Computed values

H-terminated Ge(100)-(2×1) (one H per dimer atom), N atom (in F2N; bonded to 2 F, and to Ge of the surface) of reacted NF3 (split into F2N (on Ge) and F (on Ge)), surface coverage 0.78 nm⁻² by r2SCAN ΔSCF on r2SCAN+rVV10 geometries (remark: not checked against measurements; other products may be lower) => initial-state part of the N 1s shift (relative to N bonded to 3 F in gaseous NF3) -4.32 eV